Computed values

K2Si4O9 [P63/m] by r2SCAN, of the electrons alone, at long wavelengths -> refractive index 1.617, birefringence 0.011 [expt.: K2Si4O9 (amorphous): refractive index = 1.495 (at 589 nm)]
orthorhombic TiNF [Pbcm, #57] by DFT (r2SCAN) -> electronic permittivity by r2SCAN 8.24
orthorhombic ScMoC2 [Pmmn, #59] by DFT (r2SCAN) -> net moment 0.00 μB per atom
orthorhombic Pb2SiSe4 [Pnma, #62] by r2SCAN, of the electrons alone, at long wavelengths -> birefringence 0.214, refractive index 3.046
monoclinic K5HfTe3Cl3 [P2_1/m, #11] by r2SCAN+rVV10 -> lowest optical vibration 26 cm⁻¹, highest vibration at Γ, with the longitudinal shift 201 cm⁻¹
orthorhombic LiMgF3 [Pnma, #62] by DFT (r2SCAN) (remark: without LO-TO splitting) -> top optical phonon 526 cm⁻¹
trigonal Li2GeTe2 [P-3m1, #164] by r2SCAN+rVV10 -> density 4.71 g/cm³, cohesive energy 3.12 eV/atom
orthorhombic NbOsB3 [Cmcm, #63] by DFT (r2SCAN) -> energy of formation -0.47 eV per atom
orthorhombic La4As3Te [Cmmm, #65] by DFT (r2SCAN) -> density 6.12 g/cm³, energy above competing phases 11 meV/atom, cohesive energy 5.20 eV/atom, states at Fermi level 0.27 per eV per atom
AcScS3 [Pnma] by DFT (r2SCAN) -> volume 22.9 Å³ per atom
orthorhombic NaCdSb [Pnma, #62] by DFT (r2SCAN) -> density 5.29 g/cm³, energy above competing phases 7 meV/atom, cohesive energy 2.01 eV/atom
YAg3(CN)6 [R-3m] by DFT (r2SCAN) -> static permittivity 3.7